Computed values

Formula & Space group & Method & Computed energy gap [eV] & expt. \\
\hline
monoclinic TaTe2Br6 & #12 & hybrid DFT (HSE06) & 1.4 & - \\
monoclinic HfGeTe3 & #12 & r2SCAN+rVV10 & 0.8 & - \\
trigonal CaCd2AsP & #156 & HSEsol & 1.2 & - \\
Ag2Pb3Se4 & R-3m & hybrid DFT (HSE06) & 0.9 & - \\
rhombohedral LaCeAl2O6 & #155 & DFT (r2SCAN) & 1.0 & - \\
cubic Cs2CrCl6 & #225 & r2SCAN+U & 0.4 & - \\
orthorhombic Li5TlS4 & #25 & DFT (r2SCAN) & 1.1 & - \\
tetragonal SrCu2O2 & #141 & r2SCANh & 2.9 & band gap = 3.3 eV (298 K) \\
rhombohedral TlCuO2 & #166 & DFT (r2SCAN) & 0.0 & - \\
HfZrI4 & P21/m & hybrid DFT (HSE06) & 0.7 & - \\
orthorhombic HfZr2O5Te & #59 & hybrid DFT (HSE06) & 1.4 & - \\
Sr3Mo2O5N2 & I4/mmm & DFT (r2SCAN) & 0.0 & - \\